[r2SCAN+U] La2MnFeO6 in P-1, No. 2: ΔEf = -2.88 eV per atom